Computed values

Task: estimate the PET-MAD-S 1.6 (machine-learned potential) result for Ti₃V₂Al (Cmmm) (remark: doubtful: it relaxed to a cell whose proportions differ from the given one's by over 8%).
Answer: transverse elastic wave velocity in the polycrystal 2.838 km s⁻¹ and Debye characteristic temperature from elastic data 380.8 K

Task: estimate the PET-OMAD-S (machine-learned potential) result for Ta₈Ga₂AlGeC₄ (Imm2).
Answer: transverse elastic wave velocity in the polycrystal 2.795 km s⁻¹ and Debye characteristic temperature from elastic data 384.0 K

Task: estimate the PBEsol result for RuNi₃Cu₂ (P3m1).
Answer: transverse elastic wave velocity in the polycrystal 3.025 km s⁻¹ and Debye characteristic temperature from elastic data 448.9 K

Q: What does HSE06 give for LaYMg₂Cd₄ (P4/mmm)?
A: The transverse elastic wave velocity in the polycrystal is 2.158 km s⁻¹ and the Debye characteristic temperature from elastic data is 246.0 K.